DFT results

* Rh$_{3}$HfSc$_{2}$Ge$_{3}$ (Amm2): r²SCAN ρλ along the worst axis 52.8 ×10⁻¹⁶ Ω m²
* Sn$_{2}$PtMg$_{8}$ (Immm): r²SCAN nearest-neighbour Mg–Pt distance 2.60 Å, nearest-neighbour Mg–Sn distance 3.00 Å, d$_{NN}$(Mg–Mg) 3.01 Å
* BaRh2P2 (I4/mmm): r²SCAN shear modulus μ 49.6 GPa, Young's modulus (Y) 127 GPa, Poisson ratio (ν) 0.28, volumetric mass density 6.78 g/cm^3, inverse volume compressibility 92.3 GPa, universal anisotropy 0.75
* barium digermanide (BaGe$_{2}$) (P-3m1): r²SCAN Ge NQCC (absolute value) 34.3 MHz, Ge NQR frequency ν$_{NQR}$ (highest line) 5.72 MHz